Relaxed structures from a DFT study of Gd in place of Ga at the 180° domain wall on (21-30) in wurtzite GaN

They can include metastable forms and reference structures, such as a clean host or a free molecule. Learned potentials proposed many of the starting structures, and made any amorphous part.

The defect with the wall at one place (Ga107GdN108), relaxed in r2SCAN+rVV10:
216
Lattice="10.3488 0 0 0 8.4054 0 -0.0001 2.9988 28.1843" pbc="T T T"
N 2.779 0.241 0.402
N 7.95 0.245 0.409
Ga 4.754 0.259 0.41
Ga 9.925 0.258 0.425
N 0.192 2.029 0.757
Ga 2.167 2.01 0.754
N 5.363 2.03 0.751
Ga 7.339 2.013 0.756
N 2.773 5.656 1.449
Ga 4.753 5.661 1.46
N 7.946 5.658 1.452
Ga 9.926 5.662 1.467
N 0.207 7.449 1.777
Ga 2.144 7.441 1.757
N 5.379 7.45 1.769
Ga 7.316 7.442 1.76
Ga 4.729 2.649 2.456
Ga 9.904 2.649 2.459
N 2.788 2.65 2.463
N 7.963 2.652 2.464
N 0.202 4.44 2.811
Ga 2.144 4.446 2.798
N 5.376 4.44 2.808
Ga 7.318 4.447 2.8
N 2.784 8.052 3.494
Ga 4.729 8.055 3.501
N 7.957 8.053 3.496
Ga 9.904 8.055 3.505
N 0.197 1.447 3.845
Ga 2.144 1.443 3.844
N 5.371 1.447 3.843
Ga 7.319 1.444 3.845
N 2.784 5.046 4.533
Ga 4.73 5.046 4.538
N 7.958 5.047 4.534
Ga 9.905 5.046 4.539
N 0.197 6.846 4.876
Ga 2.146 6.847 4.874
N 5.371 6.846 4.876
Ga 7.32 6.848 4.875
N 2.784 2.046 5.574
Ga 4.733 2.045 5.576
N 7.958 2.047 5.575
Ga 9.908 2.046 5.575
N 0.197 3.846 5.915
Ga 2.143 3.847 5.911
N 5.371 3.846 5.917
Ga 7.317 3.847 5.912
N 2.784 7.446 6.606
N 7.958 7.447 6.606
Ga 4.731 7.45 6.606
Ga 9.906 7.45 6.602
Ga 2.142 0.838 6.949
Ga 7.317 0.839 6.95
N 0.196 0.84 6.954
N 5.37 0.841 6.957
Ga 9.906 4.447 7.649
N 2.79 4.453 7.641
N 7.963 4.454 7.643
Ga 4.731 4.447 7.652
N 0.202 6.242 7.979
Ga 2.143 6.244 7.992
N 5.375 6.243 7.987
Ga 7.315 6.246 7.991
N 2.793 1.441 8.682
N 7.967 1.444 8.682
Ga 4.731 1.451 8.695
Ga 9.905 1.451 8.691
N 0.189 3.234 8.992
Ga 2.167 3.23 8.987
N 5.359 3.236 9.001
Ga 7.339 3.232 8.989
N 2.778 6.863 9.696
Ga 4.754 6.882 9.695
N 7.949 6.869 9.693
Ga 9.924 6.885 9.68
N 0.193 8.649 10.043
Ga 2.167 8.632 10.041
Ga 7.338 8.636 10.041
N 5.363 8.651 10.051
N 2.231 3.842 10.83
N 7.404 3.845 10.83
Ga 0.255 3.858 10.826
Ga 5.43 3.859 10.839
N 9.993 5.628 11.149
Ga 2.847 5.61 11.178
N 4.82 5.63 11.178
Ga 8.018 5.615 11.173
Ga 0.254 9.262 11.883
N 2.235 9.257 11.88
Ga 5.431 9.263 11.893
N 7.409 9.26 11.88
Ga 2.865 2.637 12.187
N 4.803 2.647 12.202
Ga 8.038 2.639 12.185
N 9.976 2.644 12.183
Ga 0.284 6.253 12.841
N 2.224 6.252 12.885
Ga 5.453 6.25 12.881
N 7.392 6.253 12.879
Ga 2.867 8.046 13.23
N 4.808 8.041 13.242
Ga 8.037 8.045 13.226
N 9.98 8.031 13.221
Ga 0.275 3.248 13.914
N 2.223 3.247 13.926
N 7.402 3.249 13.927
Ga 5.454 3.252 13.936
N 9.988 5.058 14.207
Ga 2.863 5.045 14.271
N 4.809 5.05 14.271
Ga 8.042 5.051 14.261
Ga 0.281 8.627 14.95
N 2.227 8.642 14.969
Ga 5.452 8.646 14.974
N 7.399 8.643 14.963
Ga 2.862 2.041 15.307
N 4.81 2.042 15.311
Ga 8.038 2.037 15.303
N 9.987 2.007 15.264
Ga 0.275 5.655 15.927
N 2.231 5.646 16.011
Ga 5.451 5.662 15.995
N 7.386 5.67 15.982
Ga 2.858 7.452 16.363
N 4.805 7.454 16.363
Ga 8.041 7.455 16.356
N 9.996 7.452 16.364
Ga 0.278 2.631 16.975
Ga 5.45 2.63 17.047
N 7.386 2.621 17.04
N 2.233 2.652 17.047
N 9.9 4.381 17.137
Ga 7.993 4.431 17.334
Ga 2.928 4.444 17.383
N 4.872 4.447 17.389
N 2.229 8.05 18.105
Ga 0.274 8.124 18.093
Ga 5.454 8.064 18.089
N 7.392 8.068 18.079
Ga 2.856 9.86 18.448
N 4.802 9.857 18.449
Ga 8.046 9.862 18.443
N 9.998 9.926 18.437
Gd 0.217 5.039 19.134
N 2.444 5.044 19.142
Ga 5.48 5.046 19.143
N 7.479 5.042 19.141
Ga 2.927 6.867 19.495
N 4.872 6.865 19.496
Ga 7.997 6.911 19.506
N 9.908 7.106 19.543
Ga 0.27 10.397 20.237
N 2.228 10.449 20.193
Ga 5.454 10.427 20.188
N 7.392 10.413 20.187
N 4.873 3.836 20.547
Ga 2.927 3.832 20.551
Ga 7.996 3.802 20.588
N 9.904 3.685 20.744
N 2.235 7.441 21.228
N 7.388 7.447 21.262
Ga 0.279 7.476 21.277
Ga 5.452 7.45 21.252
Ga 2.862 9.248 21.588
N 4.808 9.249 21.589
Ga 8.046 9.243 21.597
N 9.99 9.24 21.65
N 2.232 4.435 22.274
Ga 5.453 4.444 22.295
N 7.388 4.445 22.307
Ga 0.276 4.405 22.353
Ga 2.861 6.24 22.623
N 4.807 6.243 22.626
Ga 8.043 6.24 22.63
N 9.996 6.227 22.631
N 2.227 9.846 23.325
Ga 5.451 9.848 23.324
N 7.4 9.85 23.327
Ga 0.277 9.855 23.361
Ga 2.869 3.24 23.669
N 4.812 3.242 23.673
Ga 8.044 3.242 23.681
N 9.988 3.235 23.743
Ga 0.277 6.842 24.367
N 2.225 6.84 24.357
Ga 5.454 6.845 24.357
N 7.403 6.841 24.362
Ga 2.869 8.638 24.702
N 4.816 8.643 24.707
Ga 8.042 8.64 24.705
N 9.988 8.636 24.727
Ga 0.283 3.845 25.449
N 2.225 3.849 25.401
Ga 5.453 3.843 25.409
N 7.393 3.85 25.408
Ga 2.87 5.642 25.749
N 4.81 5.641 25.741
Ga 8.042 5.642 25.753
N 9.983 5.642 25.756
N 2.219 9.243 26.435
N 7.393 9.246 26.439
Ga 5.455 9.253 26.447
Ga 0.28 9.25 26.46
Ga 2.849 11.031 26.746
N 4.825 11.037 26.757
Ga 8.021 11.034 26.753
N 10.001 11.031 26.782
Ga 0.257 6.281 27.461
N 2.233 6.26 27.454
Ga 5.431 6.279 27.451
N 7.406 6.263 27.457
Ga 2.845 8.03 27.796
N 4.819 8.047 27.803
Ga 8.018 8.032 27.799
N 9.993 8.046 27.814

The defect with the wall at one place (Ga107GdN108), relaxed in r2SCAN+rVV10:
216
Lattice="10.3488 0 0 0 8.4054 0 -0.0001 2.9988 28.1843" pbc="T T T"
N 2.784 0.244 0.38
N 7.957 0.241 0.379
Ga 4.758 0.259 0.389
Ga 9.933 0.257 0.376
N 0.195 2.028 0.699
Ga 2.171 2.014 0.723
N 5.368 2.029 0.727
Ga 7.341 2.01 0.728
N 2.779 5.659 1.429
Ga 4.758 5.662 1.443
N 7.953 5.656 1.43
Ga 9.934 5.661 1.433
N 0.213 7.449 1.732
Ga 2.15 7.444 1.735
Ga 7.323 7.442 1.736
N 5.385 7.452 1.751
Ga 4.735 2.649 2.431
N 2.796 2.652 2.429
N 7.964 2.652 2.434
Ga 9.904 2.652 2.39
N 0.208 4.431 2.771
Ga 2.151 4.444 2.776
N 5.38 4.441 2.791
Ga 7.321 4.446 2.78
N 2.786 8.054 3.477
Ga 4.734 8.056 3.485
N 7.965 8.051 3.476
Ga 9.913 8.053 3.463
Ga 2.146 1.45 3.81
N 5.379 1.449 3.821
Ga 7.325 1.445 3.82
N 0.2 1.457 3.756
N 2.789 5.042 4.513
Ga 4.736 5.046 4.523
N 7.961 5.042 4.518
Ga 9.907 5.027 4.499
N 0.201 6.812 4.813
Ga 2.15 6.841 4.853
N 5.378 6.847 4.861
Ga 7.325 6.846 4.857
N 2.801 2.069 5.531
Ga 4.736 2.061 5.544
Ga 9.913 2.054 5.477
N 7.957 2.045 5.56
N 0.192 3.851 5.914
Ga 2.146 3.854 5.906
N 5.383 3.854 5.913
Ga 7.33 3.851 5.913
Ga 9.91 7.435 6.524
N 2.802 7.426 6.589
Ga 4.737 7.435 6.597
N 7.955 7.457 6.596
N 0.288 0.78 6.686
Ga 2.195 0.83 6.884
N 5.316 0.846 6.939
Ga 7.26 0.844 6.932
N 2.795 4.467 7.628
Ga 4.734 4.464 7.638
Ga 9.913 4.523 7.642
N 7.959 4.449 7.654
N 0.189 6.325 7.987
Ga 2.142 6.262 7.992
N 5.386 6.256 7.998
Ga 7.332 6.259 7.998
N 2.709 1.442 8.691
Ga 4.708 1.445 8.693
N 7.744 1.443 8.691
Gd 9.971 1.438 8.684
N 5.316 3.264 9.045
Ga 7.261 3.267 9.045
Ga 2.191 3.311 9.055
N 0.28 3.505 9.092
N 2.796 6.812 9.736
Ga 4.734 6.826 9.738
N 7.96 6.848 9.743
Ga 9.918 6.796 9.787
Ga 2.192 8.607 10.138
N 5.315 8.64 10.097
Ga 7.261 8.637 10.1
N 0.284 8.49 10.293
N 2.8 3.847 10.811
Ga 4.736 3.85 10.801
N 7.953 3.84 10.778
Ga 9.908 3.876 10.826
Ga 2.142 5.642 11.146
N 5.38 5.648 11.138
Ga 7.325 5.647 11.137
N 0.198 5.639 11.199
Ga 4.735 9.248 11.845
N 7.955 9.239 11.823
N 2.8 9.25 11.857
Ga 9.912 9.21 11.902
N 0.192 2.626 12.18
Ga 2.144 2.639 12.179
N 5.381 2.642 12.176
Ga 7.327 2.639 12.173
N 2.788 6.249 12.876
Ga 4.737 6.248 12.873
N 7.961 6.245 12.875
Ga 9.911 6.254 12.911
Ga 2.144 8.046 13.23
N 5.376 8.047 13.222
Ga 7.319 8.045 13.218
N 0.2 8.04 13.292
N 2.785 3.241 13.911
Ga 4.734 3.245 13.906
N 7.962 3.239 13.906
Ga 9.91 3.242 13.917
N 0.2 5.035 14.276
Ga 2.146 5.039 14.255
N 5.372 5.042 14.256
Ga 7.318 5.037 14.251
Ga 4.735 8.648 14.958
Ga 9.905 8.649 14.998
N 2.795 8.654 14.957
N 7.963 8.654 14.95
N 0.205 2.041 15.305
Ga 2.146 2.041 15.303
N 5.378 2.04 15.29
Ga 7.318 2.041 15.298
N 2.795 5.645 15.988
N 7.969 5.642 15.985
Ga 9.908 5.649 16.01
Ga 4.733 5.652 15.996
N 0.187 7.431 16.331
Ga 2.167 7.433 16.303
N 5.362 7.436 16.306
Ga 7.339 7.43 16.295
N 2.782 2.662 17.006
Ga 4.757 2.678 17
N 7.955 2.659 17.003
Ga 9.931 2.68 17.01
Ga 2.17 4.431 17.349
Ga 7.343 4.429 17.345
N 0.195 4.446 17.363
N 5.369 4.447 17.352
N 2.238 8.049 18.143
N 7.409 8.045 18.136
Ga 5.434 8.062 18.144
Ga 0.263 8.062 18.159
Ga 2.849 9.817 18.49
N 4.825 9.833 18.485
Ga 8.021 9.813 18.488
N 9.996 9.832 18.491
Ga 0.263 5.06 19.201
N 2.242 5.056 19.186
Ga 5.435 5.059 19.194
N 7.415 5.054 19.183
Ga 2.872 6.84 19.494
N 4.809 6.848 19.503
Ga 8.044 6.839 19.491
N 9.981 6.847 19.511
Ga 0.284 10.453 20.193
N 2.226 10.455 20.198
Ga 5.459 10.452 20.19
N 7.4 10.454 20.196
Ga 2.87 3.845 20.534
N 4.812 3.838 20.541
Ga 8.044 3.844 20.532
N 9.986 3.838 20.544
N 7.405 7.45 21.228
Ga 0.285 7.453 21.238
N 2.231 7.451 21.23
Ga 5.459 7.453 21.235
Ga 2.87 9.247 21.578
Ga 8.044 9.246 21.578
N 4.817 9.251 21.577
N 9.992 9.25 21.578
Ga 0.284 4.444 22.273
N 2.23 4.445 22.268
Ga 5.458 4.444 22.272
N 7.404 4.444 22.267
Ga 2.869 6.246 22.609
N 4.817 6.244 22.61
Ga 8.042 6.245 22.608
N 9.991 6.244 22.61
Ga 0.281 9.849 23.309
Ga 5.455 9.849 23.309
N 7.404 9.85 23.308
N 2.23 9.851 23.308
Ga 2.871 3.245 23.646
Ga 8.045 3.245 23.645
N 9.992 3.244 23.649
N 4.817 3.245 23.651
Ga 0.283 6.849 24.336
N 2.23 6.846 24.34
Ga 5.457 6.848 24.34
N 7.404 6.844 24.34
Ga 2.872 8.642 24.684
N 4.818 8.645 24.691
Ga 8.046 8.641 24.683
N 9.992 8.644 24.688
Ga 0.282 3.845 25.382
Ga 5.457 3.845 25.386
N 2.225 3.852 25.376
N 7.399 3.851 25.375
Ga 2.873 5.644 25.725
N 4.814 5.641 25.72
Ga 8.046 5.642 25.726
N 9.986 5.64 25.712
N 2.221 9.247 26.416
N 7.395 9.245 26.416
Ga 0.283 9.254 26.424
Ga 5.457 9.254 26.428
Ga 2.849 11.036 26.723
N 4.829 11.039 26.735
Ga 8.021 11.034 26.721
N 9.999 11.037 26.726
Ga 0.264 6.283 27.414
N 2.24 6.267 27.426
Ga 5.434 6.28 27.429
N 7.41 6.261 27.43
Ga 2.85 8.034 27.775
N 4.825 8.049 27.785
Ga 8.021 8.03 27.775
N 9.996 8.047 27.776

The defect with the wall at one place (Ga107GdN108), relaxed in r2SCAN+rVV10:
216
Lattice="10.3488 0 0 0 8.4054 0 -0.0001 2.9988 28.1843" pbc="T T T"
N 2.782 0.244 0.389
N 7.956 0.244 0.39
Ga 4.757 0.259 0.396
Ga 9.931 0.26 0.396
N 0.194 2.028 0.738
Ga 2.17 2.012 0.741
N 5.368 2.029 0.739
Ga 7.343 2.012 0.742
N 2.778 5.658 1.436
Ga 4.757 5.661 1.446
N 7.951 5.658 1.436
Ga 9.931 5.662 1.444
Ga 2.148 7.442 1.742
Ga 7.322 7.442 1.743
N 0.21 7.45 1.752
N 5.384 7.45 1.755
Ga 4.734 2.648 2.443
Ga 9.908 2.649 2.44
N 2.793 2.651 2.449
N 7.967 2.651 2.45
N 0.207 4.44 2.785
Ga 2.149 4.447 2.782
N 5.381 4.44 2.793
Ga 7.322 4.447 2.784
N 2.788 8.051 3.48
Ga 4.734 8.054 3.488
N 7.962 8.052 3.481
Ga 9.909 8.054 3.483
N 0.202 1.445 3.823
Ga 2.15 1.442 3.829
N 5.376 1.446 3.83
Ga 7.323 1.443 3.831
N 2.79 5.047 4.516
Ga 4.736 5.047 4.523
N 7.963 5.048 4.518
Ga 9.909 5.048 4.511
N 0.202 6.846 4.858
Ga 2.152 6.847 4.861
N 5.376 6.846 4.865
Ga 7.325 6.849 4.863
N 2.79 2.045 5.56
Ga 4.739 2.043 5.562
N 7.964 2.045 5.562
Ga 9.914 2.043 5.554
N 0.204 3.844 5.876
Ga 2.15 3.846 5.893
N 5.377 3.845 5.899
Ga 7.322 3.846 5.894
N 2.79 7.446 6.595
Ga 4.738 7.449 6.596
N 7.964 7.447 6.597
Ga 9.912 7.45 6.588
N 0.2 0.84 6.935
Ga 2.146 0.837 6.935
N 5.38 0.84 6.945
Ga 7.326 0.84 6.942
Ga 4.739 4.447 7.633
Ga 9.911 4.445 7.601
N 2.801 4.454 7.621
N 7.968 4.452 7.624
N 0.206 6.231 7.961
Ga 2.147 6.241 7.979
N 5.382 6.241 7.98
Ga 7.322 6.244 7.983
N 2.804 1.44 8.667
Ga 4.739 1.448 8.681
N 7.973 1.446 8.682
Ga 9.915 1.452 8.677
N 0.216 3.24 8.925
Ga 2.188 3.232 8.969
N 5.358 3.236 8.986
Ga 7.34 3.239 8.976
N 2.78 6.852 9.689
Ga 4.751 6.872 9.69
N 7.957 6.862 9.689
Ga 9.93 6.863 9.668
N 0.22 8.615 9.99
Ga 2.188 8.627 10.024
N 5.36 8.643 10.04
Ga 7.338 8.629 10.036
Ga 0.242 3.872 10.743
N 2.23 3.839 10.824
Ga 5.424 3.875 10.822
N 7.379 3.877 10.81
Ga 2.831 5.614 11.188
N 4.804 5.636 11.189
Ga 8.019 5.626 11.187
N 10.001 5.639 11.187
Ga 0.244 9.242 11.807
N 9.876 2.574 11.909
Ga 5.421 9.245 11.889
N 7.381 9.235 11.882
N 2.237 9.264 11.87
Ga 7.984 2.624 12.123
Ga 2.92 2.636 12.171
N 4.854 2.647 12.191
Ga 0.272 6.324 12.891
N 2.219 6.252 12.907
Ga 5.45 6.265 12.887
N 7.383 6.274 12.885
Ga 2.849 8.059 13.243
Ga 8.04 8.063 13.246
N 9.987 8.118 13.243
N 4.789 8.049 13.256
Gd 0.206 3.238 13.916
N 2.432 3.245 13.938
Ga 5.477 3.249 13.947
N 7.474 3.244 13.94
Ga 2.921 5.064 14.297
N 4.866 5.065 14.297
Ga 7.993 5.11 14.31
N 9.905 5.303 14.343
Ga 0.268 8.599 15.041
N 2.223 8.648 14.993
Ga 5.45 8.627 14.994
N 7.387 8.613 14.992
Ga 2.917 2.034 15.347
N 4.865 2.036 15.347
Ga 7.991 2.004 15.388
N 9.902 1.892 15.537
N 2.23 5.641 16.029
Ga 5.447 5.65 16.052
N 7.383 5.648 16.063
Ga 0.275 5.675 16.076
Ga 2.858 7.448 16.388
N 4.803 7.448 16.39
Ga 8.041 7.443 16.399
N 9.986 7.44 16.448
N 2.229 2.635 17.075
Ga 5.448 2.644 17.095
N 7.384 2.645 17.108
Ga 0.273 2.608 17.151
Ga 2.857 4.441 17.424
N 4.803 4.443 17.427
Ga 8.039 4.44 17.431
N 9.992 4.429 17.431
N 2.224 8.047 18.124
Ga 5.449 8.049 18.122
N 7.396 8.05 18.127
Ga 0.275 8.055 18.158
Ga 2.863 9.846 18.474
N 4.808 9.846 18.474
Ga 8.038 9.847 18.486
N 9.984 9.84 18.541
Ga 0.274 5.041 19.168
N 2.222 5.043 19.157
Ga 5.45 5.044 19.158
N 7.4 5.044 19.162
Ga 2.864 6.844 19.506
N 4.812 6.844 19.505
Ga 8.036 6.845 19.51
N 9.984 6.838 19.524
Ga 0.279 10.45 20.243
N 2.227 10.45 20.207
Ga 5.449 10.448 20.205
N 7.395 10.449 20.213
Ga 2.865 3.845 20.544
N 4.812 3.845 20.544
Ga 8.037 3.844 20.548
N 9.985 3.846 20.557
Ga 0.276 7.444 21.25
N 2.225 7.446 21.238
Ga 5.451 7.446 21.238
N 7.399 7.447 21.241
Ga 2.866 9.245 21.588
N 4.813 9.245 21.587
Ga 8.038 9.246 21.592
N 9.986 9.24 21.61
Ga 0.277 4.447 22.284
N 2.226 4.446 22.275
Ga 5.451 4.444 22.276
N 7.399 4.446 22.278
Ga 2.865 6.245 22.622
N 4.813 6.244 22.621
Ga 8.039 6.245 22.624
N 9.986 6.243 22.631
Ga 0.277 9.846 23.333
N 2.227 9.848 23.32
Ga 5.451 9.847 23.319
N 7.399 9.849 23.322
Ga 2.867 3.244 23.654
N 4.814 3.244 23.658
Ga 8.041 3.244 23.657
N 9.988 3.244 23.663
Ga 0.279 6.848 24.356
N 2.227 6.844 24.352
Ga 5.453 6.847 24.35
N 7.4 6.844 24.354
Ga 2.869 8.641 24.695
N 4.814 8.644 24.701
Ga 8.042 8.641 24.697
N 9.988 8.642 24.709
Ga 0.279 3.845 25.397
Ga 5.454 3.844 25.393
N 2.222 3.85 25.385
N 7.396 3.85 25.386
Ga 2.869 5.641 25.738
N 4.81 5.639 25.731
Ga 8.043 5.641 25.739
N 9.984 5.639 25.735
N 2.219 9.246 26.427
N 7.392 9.247 26.428
Ga 0.281 9.255 26.442
Ga 5.455 9.254 26.437
Ga 2.847 11.035 26.732
N 4.826 11.039 26.743
Ga 8.02 11.035 26.733
N 10 11.039 26.744
Ga 0.259 6.279 27.441
N 2.235 6.262 27.442
Ga 5.433 6.278 27.439
N 7.408 6.261 27.443
Ga 2.847 8.031 27.784
N 4.821 8.046 27.791
Ga 8.02 8.031 27.784
N 9.994 8.046 27.791

The defect with the wall at one place (Ga107GdN108), relaxed in r2SCAN+rVV10:
216
Lattice="10.3488 0 0 0 8.4054 0 -0.0001 2.9988 28.1843" pbc="T T T"
N 2.78 0.244 0.389
N 7.954 0.244 0.389
Ga 4.754 0.26 0.396
Ga 9.929 0.26 0.396
N 0.192 2.029 0.737
Ga 2.167 2.012 0.74
N 5.365 2.03 0.738
Ga 7.341 2.012 0.74
N 2.775 5.658 1.437
Ga 4.754 5.662 1.447
N 7.949 5.659 1.435
Ga 9.928 5.662 1.444
Ga 2.145 7.442 1.743
Ga 7.319 7.442 1.742
N 0.207 7.45 1.753
N 5.381 7.451 1.754
Ga 4.731 2.65 2.441
Ga 9.905 2.65 2.439
N 2.79 2.652 2.448
N 7.964 2.652 2.447
N 0.204 4.441 2.787
Ga 2.146 4.447 2.785
N 5.377 4.441 2.794
Ga 7.319 4.448 2.783
N 2.785 8.051 3.481
Ga 4.731 8.055 3.487
N 7.959 8.053 3.479
Ga 9.906 8.054 3.484
N 0.199 1.445 3.821
Ga 2.146 1.443 3.827
N 5.372 1.447 3.827
Ga 7.32 1.444 3.827
N 2.786 5.048 4.52
Ga 4.731 5.049 4.522
Ga 9.906 5.05 4.512
N 7.959 5.05 4.515
N 0.198 6.848 4.86
Ga 2.148 6.848 4.863
N 5.372 6.849 4.865
Ga 7.322 6.85 4.861
Ga 9.908 2.043 5.55
N 2.786 2.045 5.556
Ga 4.734 2.045 5.557
N 7.959 2.048 5.556
N 0.201 3.842 5.878
Ga 2.147 3.845 5.899
N 5.371 3.845 5.9
Ga 7.318 3.848 5.893
N 2.785 7.448 6.599
Ga 9.91 7.449 6.594
Ga 4.735 7.45 6.6
N 7.96 7.452 6.595
N 0.197 0.844 6.931
Ga 2.143 0.844 6.935
N 5.375 0.846 6.941
Ga 7.322 0.847 6.937
N 2.785 4.442 7.631
N 7.959 4.449 7.62
Ga 9.907 4.447 7.596
Ga 4.729 4.451 7.626
N 0.197 6.235 7.968
Ga 2.143 6.238 7.974
N 5.372 6.246 7.982
Ga 7.319 6.245 7.971
Ga 4.732 1.447 8.674
Ga 9.913 1.442 8.671
N 2.792 1.45 8.665
N 7.967 1.457 8.672
N 0.207 3.248 8.965
Ga 2.148 3.243 9.024
N 5.37 3.244 9.005
Ga 7.307 3.251 9
N 2.792 6.829 9.714
Ga 9.911 6.837 9.707
Ga 4.727 6.854 9.72
N 7.97 6.854 9.704
N 0.216 8.605 9.983
Ga 2.189 8.624 10.009
N 5.354 8.641 10.027
Ga 7.337 8.639 10.016
Ga 9.881 3.895 10.638
N 2.795 3.852 10.734
Ga 4.778 3.89 10.721
N 7.904 3.899 10.703
N 0.186 5.643 11.094
Ga 2.168 5.618 11.086
N 5.351 5.666 11.09
Ga 7.324 5.662 11.072
Ga 0.259 9.237 11.801
N 2.247 9.246 11.86
Ga 5.431 9.248 11.875
N 7.387 9.228 11.866
N 9.913 2.55 11.966
Ga 2.924 2.594 12.213
N 4.897 2.639 12.206
Ga 7.973 2.607 12.156
N 2.237 6.249 12.929
Ga 0.252 6.332 12.929
Ga 5.431 6.28 12.933
N 7.398 6.283 12.91
Ga 2.855 8.045 13.238
Ga 8.048 8.058 13.236
N 9.991 8.122 13.242
N 4.79 8.061 13.254
Gd 0.22 3.244 13.93
N 2.442 3.239 13.943
Ga 5.487 3.248 13.942
N 7.476 3.248 13.945
Ga 2.925 5.061 14.29
N 4.865 5.058 14.302
Ga 7.995 5.112 14.302
N 9.9 5.301 14.352
Ga 0.273 8.601 15.043
N 2.228 8.646 14.99
Ga 5.457 8.633 14.994
N 7.393 8.616 14.986
N 4.871 2.038 15.349
Ga 2.925 2.026 15.355
Ga 7.998 2.002 15.391
N 9.906 1.888 15.543
N 2.234 5.635 16.028
Ga 5.452 5.649 16.057
N 7.386 5.646 16.063
Ga 0.281 5.675 16.082
Ga 2.861 7.444 16.385
N 4.807 7.448 16.387
Ga 8.043 7.442 16.395
N 9.989 7.439 16.448
N 2.232 2.632 17.076
Ga 5.452 2.644 17.097
N 7.388 2.645 17.109
Ga 0.275 2.606 17.154
Ga 2.86 4.439 17.424
N 4.805 4.442 17.429
Ga 8.042 4.44 17.43
N 9.995 4.427 17.433
N 2.227 8.044 18.122
Ga 5.451 8.048 18.121
N 7.399 8.049 18.124
Ga 0.277 8.054 18.158
Ga 2.865 9.843 18.475
N 4.81 9.845 18.474
Ga 8.041 9.846 18.486
N 9.986 9.838 18.543
Ga 0.276 5.04 19.17
N 2.224 5.042 19.158
Ga 5.452 5.043 19.16
N 7.402 5.044 19.163
Ga 2.865 6.842 19.506
N 4.814 6.844 19.505
Ga 8.038 6.845 19.509
N 9.986 6.837 19.523
Ga 0.281 10.448 20.245
N 2.229 10.448 20.207
Ga 5.451 10.447 20.206
N 7.397 10.448 20.213
Ga 2.866 3.844 20.545
N 4.814 3.844 20.544
Ga 8.038 3.843 20.549
N 9.987 3.845 20.558
N 2.226 7.445 21.238
Ga 5.452 7.445 21.237
N 7.4 7.446 21.24
Ga 0.277 7.443 21.25
Ga 2.867 9.244 21.589
N 4.814 9.244 21.588
Ga 8.039 9.245 21.592
N 9.986 9.239 21.611
Ga 0.278 4.446 22.285
N 2.226 4.445 22.276
Ga 5.452 4.444 22.276
N 7.4 4.446 22.278
Ga 2.866 6.244 22.622
N 4.813 6.243 22.62
Ga 8.039 6.245 22.623
N 9.987 6.243 22.631
Ga 0.277 9.846 23.334
N 2.227 9.848 23.32
Ga 5.451 9.847 23.32
N 7.399 9.848 23.322
Ga 2.868 3.243 23.655
N 4.814 3.244 23.658
Ga 8.041 3.243 23.657
N 9.988 3.243 23.664
Ga 5.453 6.847 24.35
Ga 0.279 6.847 24.356
N 2.226 6.844 24.352
N 7.4 6.844 24.353
Ga 2.869 8.641 24.695
N 4.814 8.643 24.701
Ga 8.042 8.641 24.697
N 9.988 8.642 24.71
Ga 0.279 3.844 25.397
Ga 5.453 3.844 25.393
N 2.221 3.85 25.385
N 7.395 3.85 25.386
Ga 2.869 5.641 25.738
N 4.809 5.639 25.731
Ga 8.042 5.641 25.738
N 9.983 5.639 25.735
N 2.218 9.246 26.427
N 7.391 9.247 26.427
Ga 0.28 9.254 26.442
Ga 5.454 9.255 26.438
Ga 2.845 11.035 26.732
N 4.824 11.039 26.743
Ga 8.019 11.035 26.733
N 9.999 11.039 26.745
Ga 0.258 6.279 27.44
N 2.233 6.262 27.441
Ga 5.432 6.279 27.438
N 7.407 6.262 27.441
Ga 2.845 8.031 27.784
N 4.819 8.047 27.791
Ga 8.018 8.031 27.784
N 9.993 8.046 27.791
